LDA predicts that Ta5Ag3 in C2/m has an electronic DOS in a window of about ±0.2 eV centered on the Fermi energy of 0.862 states/eV per atom.
PBEsol gives PbCd2SeTe2 in I4/mmm an electronic DOS in a window of about ±0.2 eV centered on the Fermi energy of 0.320 states/eV per atom, an arithmetic mean of the Voigt and Reuss shear moduli of 24.97 GPa, a polycrystalline Young's modulus (Hill) of 65.00 GPa, an elastic stiffness constant C$_{11}$ of 85.93 GPa, an elastic stiffness constant C$_{12}$ of 49.95 GPa and an elastic stiffness constant C$_{13}$ of 28.43 GPa.